First-principles data

BLYP gives the (100) ordered Hf0.5Zr0.5O2 surface (Pmmn, #59) (film thickness 7.1 Å) a valence band maximum below the vacuum level of 5.34 eV. LAK gives a two-dimensional structure of Al6Te3Se2S (remark: doubtful) a valence band maximum below the vacuum level of 5.38 eV.